{"compound": "amorphous gallium zinc oxide with an atomic Ga:Zn ratio of 2:1", "system": "O atom (bonded to 2 Ga and 1 Zn at 1.84 to 1.97 Å) (the higher in coupling of 2 such), sample 6, generated by quenching, no defect introduced", "method": "DFT-r2SCAN", "remark": "such values missed their lab check; a learned potential made the glass", "¹⁷O NMR quadrupolar coupling parameter C_Q [MHz]": 5.31, "quadrupole asymmetry parameter η": 0.59}
{"compound": "non-crystalline In–Ga–Zn oxide with [In]:[Ga]:[Zn] = 1:4:1", "system": "O atom (bonded to 3 Ga at 1.85 to 2.16 Å), sample 5, generated by quenching, no defect introduced", "method": "HSE06 on r²SCAN geometries", "remark": "such values missed their lab check; a learned potential made the glass", "¹⁷O NMR quadrupolar coupling parameter C_Q [MHz]": -6.28}
{"compound": "amorphous indium gallium oxide with an atomic In:Ga ratio of 2:1", "system": "O atom (bonded to 1 In and 2 Ga; 2.75 Å from the defect) at interstitial H (charge +1; as a hydroxyl; nearest metals In at 2.4 Å, In at 2.4 Å, In at 3.0 Å, Ga at 3.1 Å and Ga at 3.1 Å)", "method": "LAK on r²SCAN geometries", "remark": "such values missed their lab check; a learned potential made the glass", "¹⁷O NMR quadrupolar coupling parameter C_Q [MHz]": 5.57}
{"compound": "amorphous In-Ga oxide (In:Ga = 1:1)", "system": "O atom (bonded to 2 In and 1 Ga; 2.97 Å from the defect) at an O vacancy with one H 2.4 Å away (charge -1; as H on metal; the missing O was bonded to 1 In and 2 Ga; the metals nearest to the vacant site are Ga at 1.3 Å, In at 1.9 Å, Ga at 2.2 Å, Ga at 3.6 Å and In at 3.6 Å)", "method": "DFT-r2SCAN", "remark": "such values missed their lab check; a learned potential made the glass; metals trap two of the electrons, and in HSE06 such forms are almost never as stable as charge +1", "¹⁷O NMR quadrupolar coupling parameter C_Q [MHz]": 5.66, "quadrupole asymmetry parameter η": 0.06}
{"compound": "amorphous gallium zinc oxide with an atomic Ga:Zn ratio of 1:1", "system": "O atom (of a hydroxyl; neighbours Ga at 1.88 Å (which has 4 O), Zn at 2.00 Å (5 O); H at 0.966 Å; 0.97 Å from the defect) at interstitial H (charge +1; as a hydroxyl; nearest metals Ga at 2.4 Å, Zn at 2.4 Å, Ga at 3.0 Å, Zn at 3.1 Å and Zn at 3.5 Å)", "method": "DFT-r2SCAN", "remark": "such values missed their lab check; a learned potential made the glass; the sign means little, as η is near 1", "¹⁷O NMR quadrupolar coupling parameter C_Q [MHz]": -6.71, "quadrupole asymmetry parameter η": 0.93}
{"compound": "amorphous indium gallium oxide with an atomic In:Ga ratio of 1:5", "system": "O atom (bonded to 4 Ga at 1.86 to 2.07 Å), sample 6, generated by quenching, no defect introduced", "method": "HSE06 on r²SCAN geometries", "remark": "such values missed their lab check; a learned potential made the glass", "¹⁷O NMR quadrupolar coupling parameter C_Q [MHz]": -2.72}
{"compound": "non-crystalline In–Ga–Zn oxide with [In]:[Ga]:[Zn] = 1:3:6", "system": "O atom (bonded to 2 Ga and 1 Zn; 3.93 Å from the defect) at an O vacancy (charge +2; the missing O was bonded to 1 Ga and 2 Zn; nearest metals Zn at 2.3 Å, Zn at 2.4 Å, Ga at 2.5 Å, Zn at 2.9 Å and Ga at 3.0 Å)", "method": "LAK on r²SCAN geometries", "remark": "such values missed their lab check; a learned potential made the glass", "¹⁷O NMR quadrupolar coupling parameter C_Q [MHz]": 4.30}
{"compound": "amorphous Ga-Zn oxide (Ga:Zn = 1:2)", "system": "O atom (bonded to 2 Ga and 1 Zn at 1.84 to 1.95 Å), defect-free, quenched sample 7", "method": "HSE06 on r²SCAN geometries", "remark": "such values missed their lab check; a learned potential made the glass", "¹⁷O NMR quadrupolar coupling parameter C_Q [MHz]": 4.66}
{"compound": "amorphous In-Ga-Zn oxide (In:Ga:Zn = 2:3:1)", "system": "O atom (bonded to 1 In, 2 Ga and 1 Zn; 3.93 Å from the defect) at interstitial H (charge -1; as a hydroxyl; nearest metals Ga at 2.3 Å, Ga at 2.4 Å, In at 2.7 Å, In at 2.8 Å and In at 3.0 Å)", "method": "LAK on r²SCAN geometries", "remark": "such values missed their lab check; a learned potential made the glass; metals trap two of the electrons, and in HSE06 such forms are almost never as stable as charge +1; includes a lasting rearrangement of the glass", "¹⁷O NMR quadrupolar coupling parameter C_Q [MHz]": 2.09}
{"compound": "amorphous indium gallium oxide with an atomic In:Ga ratio of 3:1", "system": "O atom (bonded to 2 In and 1 Ga at 1.84 to 2.30 Å), sample 8, generated by quenching, no defect introduced", "method": "DFT-r2SCAN", "remark": "such values missed their lab check; a learned potential made the glass", "¹⁷O NMR quadrupolar coupling parameter C_Q [MHz]": 5.11, "quadrupole asymmetry parameter η": 0.26}
{"compound": "non-crystalline In–Ga–Zn oxide with [In]:[Ga]:[Zn] = 10:1:1", "system": "O atom (bonded to 4 In at 2.11 to 2.35 Å), sample 6, generated by quenching, no defect introduced", "method": "HSE06 on r²SCAN geometries", "remark": "such values missed their lab check; a learned potential made the glass", "¹⁷O NMR quadrupolar coupling parameter C_Q [MHz]": 3.47}
{"compound": "amorphous In-Zn oxide (In:Zn = 1:5)", "system": "O atom (bonded to 4 Zn; 3.39 Å from the defect) at an O vacancy holding one H (charge +1; as H on metal; the missing O was bonded to 4 Zn; nearest metals Zn at 1.9 Å, Zn at 1.9 Å, Zn at 2.1 Å, Zn at 2.6 Å and Zn at 3.2 Å)", "method": "HSE06 on r²SCAN geometries", "remark": "such values missed their lab check; a learned potential made the glass", "¹⁷O NMR quadrupolar coupling parameter C_Q [MHz]": -2.39}
{"compound": "non-crystalline In–Ga–Zn oxide with [In]:[Ga]:[Zn] = 3:1:2", "system": "O atom (bonded to 2 In and 1 Zn; to 3 In and 1 Zn without the defect; 2.73 Å from the defect) at an O vacancy with one H 4.4 Å away (charge -1; as H on metal; the missing O was bonded to 3 In; the metals nearest to the vacant site are In at 1.5 Å, In at 2.2 Å, Ga at 2.5 Å, In at 2.7 Å and In at 3.5 Å)", "method": "HSE06 on r²SCAN geometries", "remark": "such values missed their lab check; a learned potential made the glass; it may ionize in a larger cell; metals trap two of the electrons, and in HSE06 such forms are almost never as stable as charge +1; includes a lasting rearrangement of the glass", "¹⁷O NMR quadrupolar coupling parameter C_Q [MHz]": 1.59}
{"compound": "amorphous indium zinc oxide with an atomic In:Zn ratio of 1:1", "system": "O atom (bonded to 2 In and 1 Zn; to 3 In and 1 Zn without the defect; 2.42 Å from the defect) at an O vacancy (charge +2; the missing O was bonded to 3 In and 1 Zn; nearest metals In at 2.0 Å, Zn at 2.2 Å, In at 2.4 Å, In at 2.5 Å and In at 3.5 Å)", "method": "LAK on r²SCAN geometries", "remark": "such values missed their lab check; a learned potential made the glass", "¹⁷O NMR quadrupolar coupling parameter C_Q [MHz]": 4.01}
{"compound": "amorphous indium zinc oxide with an atomic In:Zn ratio of 2:1", "system": "O atom (bonded to 4 In at 2.08 to 2.31 Å), sample 8, generated by quenching, no defect introduced", "method": "DFT-r2SCAN", "remark": "such values missed their lab check; a learned potential made the glass", "¹⁷O NMR quadrupolar coupling parameter C_Q [MHz]": -2.95, "quadrupole asymmetry parameter η": 0.31}
{"compound": "non-crystalline In–Ga–Zn oxide with [In]:[Ga]:[Zn] = 1:1:4", "system": "O atom (bonded to 4 Zn; 3.18 Å from the defect) at an O vacancy holding one H (charge +1; as H on metal; the missing O was bonded to 1 Ga and 2 Zn; nearest metals Ga at 1.8 Å, Zn at 2.1 Å, Zn at 2.8 Å, Zn at 3.2 Å and Zn at 3.3 Å)", "method": "DFT-r2SCAN", "remark": "such values missed their lab check; a learned potential made the glass", "¹⁷O NMR quadrupolar coupling parameter C_Q [MHz]": 1.83, "quadrupole asymmetry parameter η": 0.84}